Computed values

When Hf3SiO8 in I-42m is calculated with HSE06, the a is 4.935 Å, the unit-cell parameter c is 10.39 Å, the calculated density is 9.075 g/cm³ and the average distance from each atom to its closest neighbor is 1.879 Å.

When Hf2CS MAX phase (-1% biaxial strain in the (0001) plane) is calculated with r2SCAN, the a is 3.340 Å, the unit-cell parameter c is 12.07 Å, the calculated density is 11.42 g/cm³, the average distance from each atom to its closest neighbor is 2.367 Å, the minimum first-shell distance around C is 2.274 Å and the largest C–ligand distance in the first coordination shell is 2.274 Å. In experiments on unstrained Hf2CS (MAX phase, P63/mmc), a = 3.36, c = 11.99 Å.

We ran r2SCAN on Mg2Al3GaTe8 in C2 and found that its a is 8.816 Å, its unit-cell parameter b is 11.83 Å, its unit-cell parameter c is 8.820 Å, its calculated density is 4.405 g/cm³, its average distance from each atom to its closest neighbor is 2.659 Å and its β (conventional cell) is 90.00 °.

When NbMo6 in R-3m (+1.2% biaxial strain in the (0001) plane) is calculated with r2SCAN, the a is 4.541 Å, the unit-cell parameter c is 19.01 Å, the calculated density is 9.812 g/cm³, the average distance from each atom to its closest neighbor is 2.692 Å, the minimum first-shell distance around Nb is 2.739 Å and the largest Nb–ligand distance in the first coordination shell is 2.781 Å.